Simulation summary

[hybrid DFT (HSE06)] N interstitial defect near the interface between SiO2 and the underlying Si3N4, depth 3.1 Å in amorphous Si3N4 measured from interface 1, bonds to 1 N and 2 Si in the +1 charge state and to 3 Si in the -3 state (remark: one site in one model; a metastable level; this method missed its lab check): transition level above valence band of amorphous Si3N4 (-1/-2) = 3.37 eV, transition level below conduction band of amorphous Si3N4 (-1/-2) = 1.07 eV, transition level above valence band of amorphous SiO2 (-1/-2) = 5.79 eV, transition level below conduction band of amorphous SiO2 (-1/-2) = 1.68 eV, transition level above valence band of amorphous Si3N4 (-2/-3) = 3.10 eV, transition level below conduction band of amorphous Si3N4 (-2/-3) = 1.34 eV
[HISS] nitrogen vacancy near the a-Al2O3/a-Si3N4 interface, a-Si3N4 side, 4.1 Å from interface 2, site with 2 Si nearest neighbors (remark: one site in one model; the same calculation in HSE06 missed its lab check): transition level above valence band of amorphous Si3N4 (+1/0) = 3.41 eV, transition level above valence band of amorphous Si3N4 (0/-1) = 3.63 eV